{"compound": "Rh₂In₂Sn", "space_group": "P4/mbm, no. 127", "method": "DFT (PBEsol)", "density of states N(E) averaged over approximately EF ± 0.2 eV [states/eV per atom]": 0.454, "isotropic shear modulus μ (Hill approximation) [GPa]": 38.29, "Hill Young's modulus EH [GPa]": 104.8, "C11 [GPa]": 175.4, "C12 [GPa]": 128.1, "C13 [GPa]": 119.0}
{"compound": "SrMgAu₂Ge₂", "space_group": "P3̄m1, no. 164", "method": "DFT-LDA", "density of states N(E) averaged over approximately EF ± 0.2 eV [states/eV per atom]": 0.365}
{"compound": "Pt3Ag2", "space_group": "I4/mmm", "system": "(110) surface, 5.9 Å film", "method": "r²SCAN+D3(BJ)+SOC", "density of states N(E) averaged over approximately EF ± 0.2 eV [states/eV per atom]": 1.009}
{"compound": "MgIr₂Zn₆", "system": "slab cut parallel to the (112̄0) plane, t_film ≈ 7 Å, surface ∥ parent {10-10}_hex, In replacing the outermost Zn", "method": "DFT-LDA", "density of states N(E) averaged over approximately EF ± 0.2 eV [states/eV per atom]": 0.415}
{"compound": "ScZrIn", "system": "slab cut parallel to the (100) plane, ~8 Å thick, outermost In replaced by Tl", "method": "TASK", "density of states N(E) averaged over approximately EF ± 0.2 eV [states/eV per atom]": 0.788}
{"compound": "HfSbTe4", "space_group": "C2/m", "method": "rVV10", "density of states N(E) averaged over approximately EF ± 0.2 eV [states/eV per atom]": 0.509, "isotropic shear modulus μ (Hill approximation) [GPa]": 14.08, "Hill Young's modulus EH [GPa]": 36.88, "Voigt-Reuss-Hill Poisson ratio ν_VRH": 0.309}
{"compound": "TaPd₂", "space_group": "I4/mmm, no. 139", "method": "optPBE-vdW", "density of states N(E) averaged over approximately EF ± 0.2 eV [states/eV per atom]": 0.562, "mean magnitude of the group velocity on the Fermi surface [10⁵ m/s]": 3.804}
{"compound": "NiRhF₆", "space_group": "R3̄, no. 148", "system": "(101̄0) surface, thickness t = 5.7 Å", "method": "DFT-LDA", "density of states N(E) averaged over approximately EF ± 0.2 eV [states/eV per atom]": 0.825, "spin polarization near EF [%]": -77.44, "highest spin moment of any atom [Bohr magnetons]": 1.712}